According to r2SCAN+rVV10, a C atom (in CO; bonded to O, and to Ir of the surface) of the adsorbed product of the step W(CO)6 → W(CO)5* + CO* on clean Ir(111) (adsorbed at a surface density of 0.98 × 10¹⁴ per cm²) (remark: the product may have lower forms) has a C-O bond distance of 1.15 angstrom, a C(adsorbate)-Ir(surface) bond distance of 1.84 angstrom and a vertical distance above the highest heavy atom of the adsorbate-free surface of 2.0 angstrom.
At the HSE06 hybrid DFT level, O vacancy in the vicinity of the a-SiO2/a-ZrO2 interface (2-coordinated site (all Zr) in amorphous ZrO2, 4.7 Å away from interface 2) (remark: one site in one model; the glass itself may hold the carrier; includes a wider rearrangement of the stack; not converged with the cell's size; an unsure charge correction; a lower structure may be missing; this method missed its lab check) shows a (+2/0) charge transition level above the VBM of amorphous ZrO2 of 4.42 eV, an E_CBM(a-ZrO2) − ε(+2/0) of 0.64 eV, a (+2/0) charge transition level above the VBM of amorphous SiO2 of 4.96 eV and an E_CBM(a-SiO2) − ε(+2/0) of 2.51 eV.